HISS run on interstitial O in non-crystalline In-Zn oxide of metal ratio In:Zn = 1:3, at a site where it rests at charge 0 as a peroxide ion, with O bonded to Zn at 2.01 Å, Zn at 2.09 Å, In at 2.21 Å, and O bonded to Zn at 1.97 Å, In at 2.15 Å (remark: a learned potential made the glass; not checked against measurements, and a related check on crystals missed; a single hole may be bound too weakly; one site in one model) finished: acceptor level (-1/0) below Ec = 0.11 eV, double acceptor level (-2/-1) below Ec = 1.47 eV, acceptor level (-1/0) above Ev = 2.92 eV, double acceptor level (-2/-1) above Ev = 1.57 eV
r²SCAN run on interstitial hydrogen in amorphous indium gallium magnesium oxide (In:Ga:Mg = 1:1:1), 154-atom model no. 4 (remark: a learned potential made the glass; not checked against measurements; the RPA puts such levels lower in energy) finished: level depth EC − ε(+1/-1) with each charge at its own most stable site (charge -1 limited to the hydride form) = -0.75 eV, Ec − E(+1/-1), lowest-energy site for each charge state = -0.43 eV
r²SCAN run on interstitial hydrogen in amorphous indium tin zinc oxide (In:Sn:Zn = 4:1:1), 150-atom model no. 6 (remark: a learned potential made the glass; not checked against measurements; the RPA puts such levels lower in energy) finished: level depth EC − ε(+1/-1) with each charge at its own most stable site (charge -1 limited to the hydride form) = -1.61 eV
HSE06 (relaxed in HSE06) run on interstitial H in amorphous In-Sn-Zn oxide (In:Sn:Zn = 1:1:1), 150-atom sample no. 6 (remark: a learned potential made the glass; not checked against measurements; the RPA puts such levels lower in energy) finished: level depth EC − ε(+1/-1) with each charge at its own most stable site (charge -1 limited to the hydride form) = -1.32 eV, Ec − E(+1/-1), lowest-energy site for each charge state = -0.80 eV
r²SCAN run on fluorine-on-oxygen substitutional defect in InGaZnO4 (amorphous, 270 K/ps cooling), originally fourfold-coordinated O site, 1.88 Å to Ga, 2.18 Å to In, 2.22 Å to Ga, 2.30 Å to In (remark: a learned potential made the glass; not checked against measurements; one site in one model; may include the glass's own relaxation; includes a lasting rearrangement of the glass) finished: transition level (-1/+1) below Ec = -0.38 eV
HISS run on substitutional Cl at the O site in amorphous Ga2O3, on a threefold-coordinated O site with Ga neighbors at 1.81, 1.89 and 1.90 Å in the pristine host (remark: a learned potential made the glass; not checked against measurements; one site in one model; one of its charges may have a lower form; the ion has left its site, so it's more like an interstitial near a neutral vacancy; includes a lasting rearrangement of the glass) finished: transition level (-1/+1) below Ec = 0.50 eV
r²SCAN run on O2 molecule at an interstitial site in amorphous InGaZnO with an In:Ga:Zn ratio of 3:1:2, site bordering a void, where at charge 0 it is a triplet O2 molecule with two O–Zn bonds, 2.27 Å and 2.13 Å (remark: a learned potential made the glass; not checked against measurements, and a related check on crystals missed; one site in one model; includes a lasting rearrangement of the glass; in a larger cell the conduction band may take its electrons) finished: double acceptor level (-2/-1) below Ec = 0.02 eV
HISS run on H_O in a-InScO (In:Sc = 5:1), site average (remark: a learned potential made the glass; not checked against measurements; some of its traps are shallow in r2SCAN, and may ionise in a larger cell; leaves out sites that trap nothing; at some sites another trap is over 1 eV lower) finished: transition level (-1/+1) below Ec = -0.57 eV, depth of the ε(+1/-1) transition level below the CBM, after any downhill hop at each charge = -0.68 eV
HSE06 run on ζ-niobium(V) oxide, interstitial Ru atom (remark: a lower state may be missing; less sure for a partly filled d or f shell; the host's gap is unsure; this method missed its lab check) finished: double donor level (+1/+2) below Ec = 0.32 eV
HSE06 (relaxed in HSE06) run on interstitial H in non-crystalline Sn-Zn oxide of metal ratio Sn:Zn = 1:2, sample average (remark: a learned potential made the glass; not checked against measurements; the RPA puts such levels lower in energy) finished: level depth EC − ε(+1/-1) with each charge at its own most stable site (charge -1 limited to the hydride form) = -0.75 eV
HSE06 (relaxed in HSE06) run on F_O in amorphous In-Ga-Zn-O (In:Ga:Zn = 2:2:1), at an O site with original Zn–O bonds of 1.98 and 1.99 Å and In–O bonds of 2.13 and 2.33 Å (remark: a learned potential made the glass; not checked against measurements; one site in one model; includes a lasting rearrangement of the glass) finished: transition level (-1/+1) below Ec = -0.20 eV
HISS run on an O vacancy in amorphous In-Nb oxide (In:Nb = 5:1), mean over sites (remark: a learned potential made the glass; not checked against measurements; single trapped electrons weren't searched, and may be lower in hybrids; at some sites another trap is over 1 eV lower) finished: thermodynamic +2/0 transition level measured down from the CBM, both charges on a single site = 0.13 eV
HSE06 (relaxed in HSE06) run on F_O in amorphous In-Ga-Zn-O (In:Ga:Zn = 2:1:1), O site originally coordinated by two Ga at 1.86 and 1.90 Å and one In at 2.05 Å (remark: a learned potential made the glass; not checked against measurements; one site in one model; one of its charges may have a lower form; includes a lasting rearrangement of the glass) finished: transition level (-1/+1) below Ec = -0.29 eV
HSE06 (relaxed in HSE06) run on interstitial oxygen in amorphous indium gallium zinc oxide (In:Ga:Zn = 2:1:2), site that relaxes to a peroxide ion in charge state 0, with one O bonded to Ga at 2.12 Å and In at 2.23 Å and the second O to Ga at 1.94 Å and Zn at 1.97 Å (remark: a learned potential made the glass; not checked against measurements, and a related check on crystals missed; the RPA puts such levels lower in energy; one site in one model; the glass itself moved as HSE06 relaxed it) finished: transition level (-2/0) below Ec = 0.99 eV
DD-RSH-CAM run on ordered Ge0.25Si0.75 (P-4m2), Ir incorporated on the Ge sublattice, ordered phase of the alloy (remark: spin-orbit coupling matters here, and is left out; less sure for a partly filled d or f shell; this method missed its lab check) finished: acceptor level (-1/0) below Ec = 0.12 eV
r²SCAN run on substitutional N on the O site in amorphous In-Zn-O (In:Zn = 2:1), at an O site with original Zn–O bonds of 1.94 and 2.03 Å and In–O bonds of 2.19 and 2.20 Å (remark: a learned potential made the glass; not checked against measurements, and a related check on crystals missed; the RPA puts such levels lower in energy; one site in one model; in a larger cell the conduction band may take its electrons) finished: transition level (-1/+1) below Ec = 0.20 eV
HSE06 run on V_O defect in amorphous In-Ga-Zn oxide, In/Ga/Zn = 3/1/1, 168-atom model no. 7 (remark: a learned potential made the glass; not checked against measurements; the RPA puts such levels lower in energy) finished: Ec − E(+2/0), lowest-energy site for each charge state = -0.52 eV
r²SCAN run on interstitial O in non-crystalline Ga-Zn oxide of metal ratio Ga:Zn = 5:1, site average (remark: a learned potential made the glass; not checked against measurements, and a related check on crystals missed; the RPA puts such levels lower in energy) finished: transition level (-2/0) below Ec = 1.46 eV
HSE06 (relaxed in HSE06) run on substitutional F at the O site in amorphous In2O3, in place of an O atom that was bonded to four In atoms at 2.10, 2.18, 2.21 and 2.22 Å (remark: a learned potential made the glass; not checked against measurements; one site in one model; one of its charges may have a lower form; includes a lasting rearrangement of the glass) finished: transition level (-1/+1) below Ec = -1.08 eV